r²SCAN+rVV10 predicts that a-Si0.78Mg0.22O0.282N0.999 (remark: a learned potential made the glass) has an ion-clamped dielectric constant of 3.75 and a static dielectric constant κ of 9.36.
r²SCAN+rVV10 predicts that amorphous 89.5SiO2-10.5P2O5 (mol%) (remark: a learned potential made the glass) has an ion-clamped dielectric constant of 2.18 and a static dielectric constant κ of 4.04.
r²SCAN+rVV10 predicts that a-Al50N50 (remark: a learned potential made the glass) has an ion-clamped dielectric constant of 4.42 and a static dielectric constant κ of 10.5.
r²SCAN+rVV10 gives a-Al0.55Si0.3La0.15O1.081N0.38 (remark: a learned potential made the glass) an ion-clamped dielectric constant of 3.32 and a static dielectric constant κ of 10.9.
r²SCAN+rVV10 predicts that amorphous Ta57Hf36Si7 oxide (remark: a learned potential made the glass) has an ion-clamped dielectric constant of 4.14 and a static dielectric constant κ of 17.1.
r²SCAN+rVV10 predicts that a-Ge12As7S81 (remark: a learned potential made the glass) has an ion-clamped dielectric constant of 4.71 and a static dielectric constant κ of 5.67.
r²SCAN+rVV10 gives amorphous 52.9SiO2-25.7B2O3-21.3Y2O3 (mol%) (remark: a learned potential made the glass) an ion-clamped dielectric constant of 2.72 and a static dielectric constant κ of 8.68.
r²SCAN+rVV10 predicts that amorphous Ge13Sb5Se82 (remark: a learned potential made the glass) has an ion-clamped dielectric constant of 7.26 and a static dielectric constant κ of 10.9.
r²SCAN+rVV10 gives amorphous Nb50La27Al23 oxide (remark: a learned potential made the glass) an ion-clamped dielectric constant of 4.21 and a static dielectric constant κ of 20.6.
r²SCAN+rVV10 gives amorphous 29ZrO2-28TiO2-23SrO-20SiO2 (mol%) (remark: a learned potential made the glass) an ion-clamped dielectric constant of 3.79 and a static dielectric constant κ of 15.6.
r²SCAN+rVV10 predicts that a-Hf0.54Zr0.46O1.15N0.567 (remark: a learned potential made the glass) has an ion-clamped dielectric constant of 5.63 and a static dielectric constant κ of 26.9.
r²SCAN+rVV10 gives amorphous 52.7Ta2O5-47.3ZrO2 (mol%) (remark: a learned potential made the glass) an ion-clamped dielectric constant of 4.43 and a static dielectric constant κ of 20.4.